Simulation summary

α-Al2O3 (R-3c, No. 167), La_Al-Ca_Al complex, charge 0, spin 1/2, about C1 symmetry, nucleus: O with 2 Al at 1.87 to 1.92 Å, 1 O at 2.14 Å, 1 La at 2.18 Å and 1 Ca at 2.24 Å, 2.14 Å from the atom with the most spin; r²SCAN on HSE06 geometries (remark: in a test radical the isotropic part was over 25% off the all-electron value); isotropic ¹⁷O HFCC -82.7 MHz; uniaxial hyperfine constant b of the oxygen-17 nucleus (A∥ = a + 2b) -65.1 MHz
monoclinic HfO2 (P21/c, No. 14), N_O-Ca_Hf complex, charge 0, spin 1/2, on the O site with 3 Hf at a mean 2.08 Å, about C1 symmetry, nucleus: O with 3 Hf at 2.02 to 2.12 Å, 2.61 Å from the atom with the most spin; DD-PBE0 on HSE06 geometries; isotropic ¹⁷O HFCC -4.26 MHz; uniaxial hyperfine constant b of the oxygen-17 nucleus (A∥ = a + 2b) -2.71 MHz; ¹⁷O quadrupole coupling constant 0.70 MHz; Voronoi spin population of the atom 0.015 electrons
monoclinic ZrO2, V_O-Ga_Zr complex, charge +2, spin 1/2, on the O site with 3 Zr at a mean 2.09 Å, about C1 symmetry, nucleus: O with 1 Ga at 1.97 Å and 2 Zr at 2.18 to 2.68 Å, with the most spin; PBEsol on HSE06 geometries; isotropic ¹⁷O HFCC -26.8 MHz; uniaxial hyperfine constant b of the oxygen-17 nucleus (A∥ = a + 2b) -92.9 MHz; ¹⁷O quadrupole coupling constant -7.91 MHz; Voronoi spin population of the atom 0.624 electrons